## PdPtGe$_{2}$ in Pmc2$_{1}$
DFT-PBEsol results
ρ: 11.58 g/cc
mean nearest-neighbour distance: 2.484 angstrom
lattice parameter a: 3.647 angstrom
length of lattice vector b: 6.145 angstrom
length of lattice vector c: 5.716 angstrom
average nearest-neighbor distance around Pt (CN = 6): 2.577 angstrom